1. GaVO4 (gallium vanadate) (I-4): DFT-HSE06 mean atomic volume 20.8 A^3/atom
2. AgAu (Pmma), superlattice, 1/1 stacking: r2SCAN-L mean atomic volume 17.9 A^3/atom
3. Zn2C (Fm-3m): DFT-PBEsol mean atomic volume 11.3 A^3/atom
4. In2SeS (P4/nmm), 2 + 2 superlattice: DFT-HSE06 mean atomic volume 23.8 A^3/atom